Calculations on the reaction Si3H8 → SiH(SiH3)2* + H* (opening one of the surface's Si-O bonds) on dried a-SiO2 with strained, exposed Si sites and 1.4 free OH/nm² (supercell area 1.45 nm², p_gas = 10 Pa) with transition-state theory on ωB97M-V//r²SCAN+rVV10 (remark: r2SCAN+rVV10 missed its lab check on sticking probabilities; one patch of a glass that a learned potential made; the product can fall back, so it assumes a further step that takes 1 s; the slab has a lower form) yield a log10 of the net rate per site in s⁻¹ at 150 °C, ignoring competing reactions of -1.2, a log10 of the net rate per site in s⁻¹ at 250 °C, ignoring competing reactions of -1.2, a log10 of the net rate per site in s⁻¹ at 350 °C, ignoring competing reactions of -1.3 and a log10 of the net rate per site in s⁻¹ at 450 °C, ignoring competing reactions of -1.9.

With transition-state theory on HSE06-D3(BJ)//r²SCAN+rVV10, we obtain for the reaction [CHO2]* + Ru(tmm)(CO)3 → [CHO2]Ru(tmm)(CO)2* + CO (Ru(tmm)(CO)3 = tricarbonyl(trimethylenemethane)ruthenium) at a full inhibitor layer of HCOOH (bound by HCOOH + NH2* → CHO2* + NH3; 4.3 per nm²), less one molecule per cell, on amorphous Si3N4 with 4.3×10¹⁴ cm⁻² NH2 and 4.3×10¹⁴ cm⁻² NH (supercell area 1.16 nm², p_gas = 10 Pa) (remark: not checked against measurements; its edge-sharing tetrahedra may be unusually reactive; one patch of a glass that a learned potential made; the slab has a lower form; with estimated vibrations) a log10 of the net rate per site in s⁻¹ at 150 °C, ignoring competing reactions of -13.1, a log10 of the net rate per site in s⁻¹ at 250 °C, ignoring competing reactions of -10.7 and a log10 of the net rate per site in s⁻¹ at 350 °C, ignoring competing reactions of -9.0.